{"formula": "wurtzite-structure Al₀.₆₇Sc₀.₃₃N containing 4.17 at.% zinc and 4.17 at.% silicon relative to total cations", "case": "fully relaxed, single Al₂₈Sc₁₆Si₂Zn₂N₄₈ SQS, single domain", "xc": "r²SCAN", "remark": "not checked against measurements", "piezoelectric constant e33 [C/m²]": 2.37, "piezoelectric constant e31 [C/m²]": -0.68, "piezoelectric constant e15 [C/m²]": -0.25, "piezoelectric constant e31,f of a clamped film [C/m²]": -2.12}
{"formula": "Pca2_1 HfO₂:Sn with 3.12% Sn on the cation sublattice and 3.12% uncompensated O vacancies on the O sublattice", "case": "fully relaxed, one Hf₃₁SnO₆₂ special quasirandom structure (SQS), single-domain, x_1 along the long axis and x_3 along P, with P referenced to fluorite", "xc": "GGA-PBEsol", "remark": "not checked against measurements", "piezoelectric constant e33 [C/m²]": -1.26, "piezoelectric constant e31 [C/m²]": -1.61, "piezoelectric constant e32 [C/m²]": -1.55, "piezoelectric constant e15 [C/m²]": -0.25, "piezoelectric constant e24 [C/m²]": 0.61}
{"formula": "wurtzite AlN containing 8.33 at.% boron relative to total cations", "case": "(0001) thin film under +1% biaxial strain, one quasirandom Al₄₄B₄N₄₈ supercell, monodomain state", "xc": "LDA", "remark": "not checked against measurements", "piezoelectric constant e33 [C/m²]": 1.81, "piezoelectric constant e31 [C/m²]": -0.58, "piezoelectric constant e15 [C/m²]": -0.23, "piezoelectric constant e31,f of a clamped film [C/m²]": -1.17}
{"formula": "Pca2₁ ZrO₂ with Lu on 3.12% and Ta on 3.12% of the cation sites", "case": "fully relaxed, one Zr₃₀LuTaO₆₄ special quasirandom structure (SQS), single-domain, x_1 along the long axis and x_3 along P, with P referenced to fluorite", "xc": "GGA-PBEsol", "remark": "not checked against measurements", "piezoelectric constant e33 [C/m²]": -1.54, "piezoelectric constant e31 [C/m²]": -1.64, "piezoelectric constant e32 [C/m²]": -1.77, "piezoelectric constant e15 [C/m²]": -0.26, "piezoelectric constant e24 [C/m²]": 0.78}